[DFT (r2SCAN)] Mn at the coherent Σ3 (112)[1-10] twin STGB of Mo (bcc), solute coverage 1.37 atoms/nm² (remark: this method missed its lab check): segregation energy from its most stable site in bulk Mo (negative if bound) (most stable site) = -0.08 eV
[DD-r²SCAN] ordered Hf0.5Zr0.5O2 [Pc, no. 7], C_O-Si_Hf, chemically ordered alloy, most stable configuration at every charge state (remark: the supercell may bias an open shell's anisotropy; not checked against measurements): lowest principal value of the elastic dipole (positive if it expands the crystal) (charge +1, Fermi level at the valence band top) = -0.4 eV, middle principal value of the elastic dipole (positive if it expands the crystal) (charge +1, Fermi level at the valence band top) = 3.1 eV, highest principal value of the elastic dipole (positive if it expands the crystal) (charge +1, Fermi level at the valence band top) = 13.2 eV
[B2GP-PLYP-D3(BJ)//ωB97X-D3(BJ)] gaseous Hthd, name: 2,2,6,6-tetramethyl-3,5-heptanedione (enol) (remark: not checked against measurements; more diffuse functions might bind the anion more; the ion is at best metastable): anion vertical detachment energy = 0.09 eV
[r²SCAN+rVV10] pseudomorphic Ag on Pt(111) (remark: this method missed its lab check on wetting; the slab's magnetism may be an artefact): energy per atom to add monolayer 1 from the unstrained bulk metal (negative if it wets) = -0.33 eV, energy per atom to add monolayer 2 from the unstrained bulk metal = -0.03 eV, energy per atom to add monolayer 3 from the unstrained bulk metal = 0.04 eV, change in surface energy from the first monolayer, against the bulk metal = -0.79 J/m², binding energy per atom of the first monolayer against free atoms (positive if bound) = 3.50 eV, energy per atom to bury the first monolayer under the substrate's top layer = 0.07 eV
[DFT-PBEsol] Ca-substituted perovskite SrTiO3 (4 Ca on Sr sites per 8 formula units), one quasi-random cell, (001) film at -2% biaxial strain, space group P42mc, pseudocubic axes a ≤ b (remark: not checked against measurements; the perovskite cell's tilts and polarity may come from its cation order; for one orientation of the dopants; omits the quantum motion that keeps real SrTiO3 non-polar; includes local shifts around the defects): mean polar displacement of Ti along a = 0.000 Å, mean polar displacement of Ti along b = 0.000 Å, mean polar displacement of Ti along c = 0.230 Å
[r²SCAN+rVV10] hydroxylated monoclinic ZrO2(-111), with 4.5 bridging OH per nm², reaction O-H* + InMe3 → O-InMe2* + CH4 (first ligand exchange), computational cell spanning 1.33 nm^2 (remark: charges from the smooth valence density): Bader charge of the reacting O atom at the transition state = -1.29 e, Bader charge of the reacting H atom at the transition state = 0.45 e, Bader charge of the reacting In atom at the transition state = 1.39 e, Bader charge of the reacting C atom at the transition state = -0.41 e
[PBE0-D3(BJ)//ωB97X-D3(BJ)] gas-phase dissociative ionization e⁻ + PtHMe3 → PtMe3 + H⁺ + 2 e⁻ (remark: not checked against measurements): thermochemical threshold energy at 0 K = 15.88 eV
[optB88-vdW//rev-vdW-DF2] Mo(HF)(NH) adsorbed on the Mo/N-terminated (001) surface of β-Mo2N (remark: the same calculation in rev-vdW-DF2 missed its lab check; some starts fell apart, so it may be short-lived): formation energy (against Mo(s), HF(g), NH3(g) and H2(g)) = 0.25 eV
[ωB97M-V//ωB97X-D3(BJ)] gas-phase dissociation AlCl2(OH2)⁻ (in loosely held pieces) → AlCl(OH2)⁻ (as loosely held pieces) + Cl (remark: not checked against measurements): dissociation energy at 0 K = 5.33 eV
[DFT (r2SCAN)] a-SiO2 (1 OH : 6 Si) with a single Ru interstitial, charge -1 e, most stable site in each amorphous cell, cell-averaged (remark: this method missed its lab check; the glass is a bond-switching model): distance from Ru to its nearest atom = 1.56 Å
[LC-ωPBE-D3(BJ)/SMD//B3LYP-D4] the aqueous cleavage of the Ge-O bond of GeCl3-OGeH3 (a cluster model of GeO2) by water, 3 further explicit waters, in pure water, associative path (remark: this method missed its lab check; the vibrations don't confirm a saddle): Gibbs energy barrier at 25 °C (largest rise from the reactants or any minimum reached first) = 43.7 kJ/mol, log10 of the Eyring rate per bond in s⁻¹ (25 °C, in pure water) = 5.1
[PBE0-D3(BJ)//ωB97X-D3(BJ)] InBrI → InBr + I (gas phase) (remark: not checked against measurements): bond dissociation energy at 0 K = 1.02 eV